With r²SCAN shifted to the HSE06 gap, we obtain for CuMg2(AsO4)2 [P-1] a refractive index at 589 nm (at 18° from c) of 1.67, a refractive index at 589 nm (at 21° from b) of 1.75 and a refractive index at 589 nm (at 42° from a) of 1.77.
With DFT-r2SCAN, we obtain for RuS3O9 [Cc] a shear modulus of 20.0 GPa, a Young's modulus of 49.0 GPa, a Poisson ratio of 0.23, a density of 3.20 g/cm³, a hydrostatic bulk modulus of 29.4 GPa and a universal anisotropy index of 0.71.
With DFT-r2SCAN, we obtain for YbAu₂ [I4/mmm, tetragonal] a nearest neighbours (Au–Au) of 3.00 Å and a nearest neighbours (Yb–Au) of 3.02 Å.
Calculations on K₃SrMn₂Cl₉ [P-3m1, trigonal] with r²SCAN+U+rVV10 yield an electron effective mass of 1.10 m_e.
Calculations on V₅RhGe₂ [P-4m2, tetragonal] with DFT-r2SCAN yield a unscreened plasma energy of free electrons of 3.50 eV, a least unscreened plasma energy over polarisations of 3.41 eV, a lowest plasmon of 20.52 eV, a plasmonic quality −ε1/ε2 at 633 nm of 0.17, a sunlight absorbed by an opaque piece of 37 % and a daylight through a 10 nm film of 15 %.
With DFT-r2SCAN, we obtain for Ca₄AgAu₃ [I4/mmm, tetragonal] a field gradient Vzz (Ca) of -0.07 ×10²¹ V/m², a field gradient's asymmetry (Ca) of 0.35, a quadrupole coupling size (Ca) of 0.067 MHz, a highest NQR line (Ca) of 0.014 MHz, a field gradient Vzz (Ag) of -0.66 ×10²¹ V/m² and a field gradient's asymmetry (Ag) of 0.00.
With DFT-HSE06, we obtain for CaBi₆V₄O₂₀ [P-1, triclinic] a calculated band gap of 3.98 eV.
With DFT-r2SCAN, we obtain for Cu7Ag [C2/m] a shear modulus of 44.9 GPa, a Young's modulus of 123 GPa, a Poisson ratio of 0.37, a density of 9.39 g/cm³, a hydrostatic bulk modulus of 151 GPa and a universal anisotropy index of 2.8.